[r²SCAN ΔSCF on r²SCAN+rVV10 geometries] uncovered (111) face of copper, N atom (in NO2; bonded to 2 O) of reacted HNO3 (split into NO2 (on Cu) and OH (on Cu)), adsorption density 1.14 nm⁻² (remark: not checked against measurements; other products may be lower): core-level N 1s binding-energy shift (relative to N bonded to 3 O in gaseous HNO3, after adding the adsorbate-free surface's work function) = -8.97 eV, initial-state part of the N 1s shift (relative to N bonded to 3 O in gaseous HNO3, after adding the adsorbate-free surface's work function) = -3.94 eV, final-state (screening) part of the N 1s shift (relative to N bonded to 3 O in gaseous HNO3, after adding the adsorbate-free surface's work function) = -5.03 eV
[r²SCAN ΔSCF] amorphous Ga-Zn oxide (Ga:Zn = 2:1), Ga atom (with a share of the trapped electrons; neighbours O at 1.86, 1.88 and 1.90 Å; nearest metal Ga at 2.43 Å; 4.04 Å from the defect) at interstitial H (charge -1; as a hydroxyl; nearest metals Ga at 2.5 Å, Ga at 2.5 Å, Ga at 2.6 Å, Ga at 3.0 Å and Ga at 3.1 Å) (remark: not checked against measurements; a learned potential made the glass; metals trap two of the electrons; includes a lasting rearrangement of the glass; without the cell's charged background, about 0.2 eV higher per unit of positive charge): core-level Ga 2p binding-energy shift (relative to its element's mean in the defect-free film) = -0.47 eV
[hybrid DFT (HSE06)] interface-adjacent H interstitial in the HfO2/GaAs(110) heterostructure, 0.2 Å into the GaAs from interface 2, the lower (110) face of GaAs against HfO2, bonded to 1 O at charge +1, bonded to 2 Hf at charge -1 (remark: one site in one model; this method missed its lab check): isotropic As-75 hyperfine coupling of the atom with the most spin (charge state 0) = 589.9 MHz
[r²SCAN with HSE06 band edges] CaF2 in Fm-3m, Cd on Ca's site (remark: a further charge may be stable): highest stable charge = 0.00 e, lowest stable charge = -2 e
[DFT (r2SCAN)] ferroelectric lithium metaniobate in R3c, No. 161, Co_Nb defect (remark: this charge state isn't settled): Bader charge of the Co atom (defect charge -3) = 1.45 e
[ωB97M-V/SMD//B3LYP-D4] the aqueous cleavage of the Si-P bond of SiH2(OH)-PH2 (a cluster model of phosphorus-doped silicon) by OH⁻ with N(CH3)4⁺, 3 further explicit waters, etchant at 1 mol/L, its parts already together, associative path (remark: this method missed its lab check): electronic energy of the reactant complex relative to the separated reactants = -77.7 kJ/mol, electronic energy of the first transition state relative to the separated reactants (Si-O forms and H transfer) = -31.9 kJ/mol, electronic energy of the first intermediate relative to the separated reactants (adduct) = -71.3 kJ/mol, electronic energy of the second transition state relative to the separated reactants (Si-P breaks) = -64.0 kJ/mol, electronic energy of the second intermediate relative to the separated reactants (with the bond broken and a new group on the center) = -95.5 kJ/mol, electronic energy of the third transition state relative to the separated reactants (H transfer) = -76.0 kJ/mol
[HSE06 on r²SCAN geometries] amorphous multicomponent oxide with In, Ga and Zn cations in a mole ratio of 4:1:1, In atom (bonded to 5 O; to 6 O without the defect; 2.51 Å from the defect) at an O vacancy (charge +2; the missing O was bonded to 3 In and 2 Zn; nearest metals In at 2.3 Å, Zn at 2.5 Å, In at 2.5 Å, Zn at 2.5 Å and In at 2.6 Å) (remark: such values missed their lab check, which had only other elements; a learned potential made the glass; includes a lasting rearrangement of the glass): quadrupole coupling C_Q of ¹¹⁵In = 194 MHz
[hybrid DFT (HSE06)] bixbyite yttrium sesquioxide, Ca_Y-Ge_Y complex, charge +1, spin 1/2, on the Y site with 6 O at a mean 2.28 Å and the Y site with 6 O at a mean 2.28 Å, about C1 symmetry, nucleus: Ge with 4 O at 1.79 to 1.82 Å, part of the defect, 2.93 Å from the atom with the most spin: quadrupole coupling eQVzz/h of ⁷³Ge = 21.5 MHz, field-gradient asymmetry η = 0.75, net spin on the atom (in its Voronoi cell) = -0.004 electrons, net p spin on the atom (in its PAW sphere) = -0.002 electrons, net d spin on the atom (in its PAW sphere) = -0.001 electrons